DFT results

According to optB88-vdW, the (11-20) surface of HfZrCN (P3m1) (9.6 Å film) has an electronic DOS in a window of about ±0.2 eV centered on the Fermi energy of 0.437 states/eV per atom.

At the r2SCAN+D3(BJ) level, Oᵢ⁰ in spinel Al₂ZnS₄ (28-atom cell, from the pure elements) (remark: doubtful: it includes the strain energy of another functional's geometry) shows a formation energy E_f of -0.5 eV.